Calculated properties

formula	space group	theory	average volume per atom [Å³/atom]
WO2I2 (tungsten dioxydiiodide)	Imm2, #44	HSE06+D3	24